First-principles data

Formula; Space group; Method; Remark; Mixing energy relative to Sb4S3Te3 and Sb4Se3Te3 in the P1 structure [meV/atom]
SSb8Se5Te6; P1, no. 1; DFT-LDA; doubtful: it includes the strain energy of another functional's geometry; 0.263